First-principles data

[rev-vdW-DF2] clean Cu(110), ordered monolayer of the carboxylic acid C13H26O2 (R-COOH → RCOO* + ½ H2, R = dodecyl), molecules packed at 3.72 per nm², 1 to a cell: number of gauche defects in the chains = 0 per cell, average number of bonds anchoring the adsorbate to the surface = 2 per molecule, mean molecule–substrate oxygen–copper bond distance = 1.94 angstrom